{"formula": "Cs2PbO3", "sg": "Cmc2_1, No. 36", "case": "4 GPa", "xc": "TPSS", "electron effective mass [m₀]": 0.49}
{"formula": "CaBi2Pb", "sg": "P4/mmm, No. 123", "case": "lattice parameters set to LaBi2Pb values", "xc": "GGA-PBEsol", "bulk elastic modulus [GPa]": 45}
{"formula": "Ga2AlAs3", "sg": "Cm, No. 8", "xc": "PET-OMat-S (machine-learned potential)", "formation energy from the elements [eV/atom]": -0.38}
{"formula": "ordered Mg0.4Zn0.6O", "sg": "Imm2, No. 44", "xc": "r²SCAN", "formation energy from the elements [eV/atom]": -2.15}